First-principles data

cubic CaF2 (Fm-3m, No. 225), interstitial Cu (Cu_{i}) diffusion, fluorite-type, +2 charge state, unpaired electrons: 1 by HSE06 -> migration barrier in all three dimensions 1.98 eV
triclinic C9H11Cu2N15 (011) surface (P-1, No. 2), terminated by N (out of HN) over H, H, HN, H (out of HN) and C2H, from the bulk band edges by HSE06 -> VBM depth below vacuum 6.3 eV